Task: estimate the PBEsol ΔSCF on r²SCAN+rVV10 geometries result for a surface In atom (bonded to 3 P, and to Cl of the adsorbate; 0.3 Å below the adsorbate-free surface's top heavy atom) beside the adsorbed product of the step MoO2Cl2 → MoO2Cl* + Cl* on bare, unpassivated (110) InP (at a coverage of 0.68/nm²) (remark: its lab check passed, but had no case like this; its calibration, in a metal, may not carry over; the product may have lower forms).
Answer: core-level In 3d5/2 binding energy (from the vacuum level of the adsorbate-free surface, calibrated to one measured line) 449.26 eV

Task: estimate the HSE06 ΔSCF on r²SCAN+rVV10 geometries result for a surface In atom (bonded to 3 O and 3 F; 1.5 Å below the surface's top heavy atom) of surface-fluorinated bixbyite In2O3(111) (3.4 F_br/nm²) (remark: its lab check passed, but had no case like this; its calibration, in a metal, may not carry over).
Answer: core-level In 3d5/2 binding energy (from the vacuum level, calibrated to one measured line) 450.81 eV

Q: What does RPBE ΔSCF on r²SCAN+rVV10 geometries give for an In atom (in ClIn; bonded to Cl, and to 3 Cu of the surface) of reacted InCl3 (split into ClIn (on Cu) and 2 × Cl (on Cu)) on bare Cu(111) slab (at a coverage of 1.14/nm²) (remark: its lab check passed, but had no case like this; its calibration, in a metal, may not carry over; other products may be lower)?
A: The core-level In 3d5/2 binding energy (from the Fermi level, calibrated to one measured line) is 444.32 eV.

Task: estimate the r²SCAN ΔSCF on r²SCAN+rVV10 geometries result for an In atom (bonded to 3 Cl, and to N of the surface) of intact adsorbed InCl3 on β-Si3N4(0001) termination carrying 6.0 NH2 + 6.0 NH per nm² (at a coverage of 0.67/nm²) (remark: its lab check passed, but had no case like this; its calibration, in a metal, may not carry over).
Answer: core-level In 3d5/2 binding energy (from the vacuum level of the adsorbate-free surface, calibrated to one measured line) 449.72 eV

Q: What does HSE06 ΔSCF on r²SCAN+rVV10 geometries give for a surface In atom (bonded to 4 O; 1.1 Å below the surface's top heavy atom) of clean amorphous InGaZnO4 surface (remark: its lab check passed, but had no case like this; one small patch, and a learned potential made the glass; its calibration, in a metal, may not carry over)?
A: The core-level In 3d5/2 binding energy (from the vacuum level, calibrated to one measured line) is 450.31 eV.

Q: What does HSE06 ΔSCF on r²SCAN+rVV10 geometries give for an In atom (bonded to 3 Cl, and to O of the surface) of intact adsorbed InCl3 on amorphous SiO2 surface with OH at an areal density of 4.1 nm⁻² (at a coverage of 0.69/nm²) (remark: its lab check passed, but had no case like this; one small patch, and a learned potential made the glass; the surface is metastable, as it has a lower form; its calibration, in a metal, may not carry over)?
A: The core-level In 3d5/2 binding energy (from the vacuum level of the adsorbate-free surface, calibrated to one measured line) is 451.79 eV.

Task: estimate the RPBE ΔSCF on r²SCAN+rVV10 geometries result for an In atom (bonded to 3 C, and to 3 Ru of the surface) of intact adsorbed InMe3 on Ru(0001), with a quarter layer of O in hcp hollows (2×2) (coverage 0.99 per nm²) (remark: its lab check passed, but had no case like this; its calibration, in a metal, may not carry over; at best metastable, as a reacted form is lower).
Answer: core-level In 3d5/2 binding energy (from the Fermi level, calibrated to one measured line) 443.06 eV

Task: estimate the HSE06 ΔSCF on r²SCAN+rVV10 geometries result for an In atom (in C2H6In; bonded to 2 C, and to 2 F of the surface) of reacted InMe3 (split into C2H6In (on F) and CH3 (on Al)) on amorphous Al2O3 surface at a coverage of 7.2 F atoms per nm² (at a coverage of 0.90/nm²) (remark: its lab check passed, but had no case like this; one small patch, and a learned potential made the glass; the surface is metastable, as it has a lower form; its calibration, in a metal, may not carry over; other products may be lower).
Answer: core-level In 3d5/2 binding energy (from the vacuum level of the adsorbate-free surface, calibrated to one measured line) 452.45 eV

Task: estimate the RPBE ΔSCF on r²SCAN+rVV10 geometries result for an In atom (bonded to 3 C, and to 3 Mo of the surface) of intact adsorbed InMe3 on bare Mo(110) (coverage 0.89 per nm²) (remark: its lab check passed, but had no case like this; partly dissociated, with a bond stretched by over 18%; its calibration, in a metal, may not carry over; at best metastable, as a reacted form is lower).
Answer: core-level In 3d5/2 binding energy (from the Fermi level, calibrated to one measured line) 443.53 eV

Task: estimate the HSE06 ΔSCF on r²SCAN+rVV10 geometries result for an In atom (bonded to 3 C, and to O of the surface) of intact adsorbed InMe3 on Si(100)-(2×1), with one OH and one H on each dimer, and every OH on the same side of the row (coverage 0.85 per nm²) (remark: its lab check passed, but had no case like this; its calibration, in a metal, may not carry over).
Answer: core-level In 3d5/2 binding energy (from the vacuum level of the adsorbate-free surface, calibrated to one measured line) 448.42 eV